Simulation summary

Q: What does r2SCAN meta-GGA give for trigonal Ba2 F1 N1 (P-3m1)?
A: The average Ba Bader charge is 1.35 e, the average N Bader charge is -1.80 e and the average F Bader charge is -0.90 e.

Task: estimate the r²SCAN+rVV10 result for trigonal Cl6 Na1 Rb2 Rh1 (P-3m1).
Answer: energy above hull (E_hull) 5 meV atom⁻¹, crystal binding energy relative to isolated atoms 3.41 eV/atom and calculated density 3.16 g/cc